DFT results

With MS0, we obtain for substitutional niobium on the vanadium site (Nb(V)) in WTiV2O8 (Cmmm) (1 of 4 replaced) a mean density of states in a window of roughly ±0.4 eV centred on EF of 0.242 states/eV per atom, a spin polarization near the Fermi level of 42.00 %, a net spin magnetization integrated over the cell of 7.816 μ_B and a highest spin magnetic moment among all atomic sites of 2.030 μ_B. Calculations on Na2CoSe2 (Ibam) with r²SCAN (remark: not the ground state) yield a mean density of states in a window of roughly ±0.4 eV centred on EF of 0.462 states/eV per atom, a spin polarization near the Fermi level of -93.87 % and a highest spin magnetic moment among all atomic sites of 2.265 μ_B. Calculations on Ba2Ag3ZnAl4 (P-4m2) with HSE yield a mean density of states in a window of roughly ±0.4 eV centred on EF of 0.529 states/eV per atom. With r²SCAN, we obtain for substitutional nickel on the cobalt site (Ni(Co)) in CaRuCoSi2 (I-4m2) (1 of 5 replaced) a mean density of states in a window of roughly ±0.4 eV centred on EF of 0.449 states/eV per atom. With GGA-PBEsol, we obtain for Ag3BiS2Se2 (P1) a mean density of states in a window of roughly ±0.4 eV centred on EF of 0.586 states/eV per atom. With r2SCAN+SOC, we obtain for neutral interstitial nitrogen (N(i)) in Mg14GaSn (P-6m2) (32 atoms/cell) a mean density of states in a window of roughly ±0.4 eV centred on EF of 0.375 states/eV per atom. With r²SCAN, we obtain for substitutional cadmium on the aluminum site (Cd(Al)) (next to 8 Al, 2 Nb, 1 Ta and 1 W) in TaNbWAl9 (Fmm2) (1 of 27 replaced) a mean density of states in a window of roughly ±0.4 eV centred on EF of 0.245 states/eV per atom. With HSE, we obtain for substitutional iron on the aluminum site (Fe(Al)) in NiZnAl4 (Fddd) (1 of 16 replaced) a mean density of states in a window of roughly ±0.4 eV centred on EF of 0.280 states/eV per atom, a spin polarization near the Fermi level of -3.51 %, a net spin magnetization integrated over the cell of 3.245 μ_B and a highest spin magnetic moment among all atomic sites of 3.421 μ_B. Calculations on a neutral missing nitrogen atom (Va(N)) in V3GaN (Cmcm) (30 atoms/cell) with SOGGA yield a mean density of states in a window of roughly ±0.4 eV centred on EF of 0.773 states/eV per atom. With rVV10, we obtain for substitutional antimony on the selenium site (Sb(Se)) (site 3 of 3) in Nb2W2S5Se3 (P1) (1 of 6 replaced) a mean density of states in a window of roughly ±0.4 eV centred on EF of 0.591 states/eV per atom. With LDA, we obtain for PdAu3Cu4Sn4 (I4mm) (remark: doubtful) a mean density of states in a window of roughly ±0.4 eV centred on EF of 0.341 states/eV per atom. Calculations on P substituting for B in AlB2-type CrB2 (P6/mmm) (25% P) with HISS yield a mean density of states in a window of roughly ±0.4 eV centred on EF of 0.126 states/eV per atom, a spin polarization near the Fermi level of -27.87 %, a net spin magnetization integrated over the cell of 6.008 μ_B and a highest spin magnetic moment among all atomic sites of 3.239 μ_B. With HSE, we obtain for ZrNi2Cu (I4/mmm) a mean density of states in a window of roughly ±0.4 eV centred on EF of 0.316 states/eV per atom. With LDA, we obtain for a neutral Sn vacancy in AgSn2 (I4/mmm) (27-atom cell) a mean density of states in a window of roughly ±0.4 eV centred on EF of 0.410 states/eV per atom. With r²SCAN, we obtain for NbRhCo4 (F-43m) a mean density of states in a window of roughly ±0.4 eV centred on EF of 1.003 states/eV per atom, a spin polarization near the Fermi level of -59.64 % and a highest spin magnetic moment among all atomic sites of 1.901 μ_B. Calculations on SrPdP (P213) with BLYP yield a mean density of states in a window of roughly ±0.4 eV centred on EF of 0.395 states/eV per atom. With r²SCAN, we obtain for S substituting for P in La2Pd5P2 (P4/mmm) (1 in 8) a mean density of states in a window of roughly ±0.4 eV centred on EF of 0.315 states/eV per atom. With GGA-PBEsol, we obtain for substitutional palladium on the platinum site (Pd(Pt)) (site 3 of 3) in RhPt5 (P4/mmm) (1 of 45 replaced) a mean density of states in a window of roughly ±0.4 eV centred on EF of 1.511 states/eV per atom. Calculations on a neutral missing indium atom (v(In)) in Ag3CuIn8 (P422) (24 atoms/cell) with r2SCAN+SOC yield a mean density of states in a window of roughly ±0.4 eV centred on EF of 0.387 states/eV per atom. With GGA-PBEsol, we obtain for substitutional gallium on the tin site (Ga(Sn)) (8-fold site) in Co3Sn2Se2 (R-3m) (1 of 8 replaced) a mean density of states in a window of roughly ±0.4 eV centred on EF of 0.645 states/eV per atom, a spin polarization near the Fermi level of 4.73 % and a highest spin magnetic moment among all atomic sites of 0.219 μ_B. Calculations on a neutral zinc antisite on the vanadium site (Zn(V)) in VRu2Zn (Fm-3m) (32 atoms/cell) with r²SCAN yield a mean density of states in a window of roughly ±0.4 eV centred on EF of 0.790 states/eV per atom. Calculations on Ti3AlC (R-3m) with r2SCAN+SOC yield a mean density of states in a window of roughly ±0.4 eV centred on EF of 0.651 states/eV per atom. Calculations on Ag5Al3 (P-4m2) with LAK yield a mean density of states in a window of roughly ±0.4 eV centred on EF of 0.247 states/eV per atom. Calculations on La6As2SbBi3 (P-1) with r²SCAN yield a mean density of states in a window of roughly ±0.4 eV centred on EF of 0.136 states/eV per atom.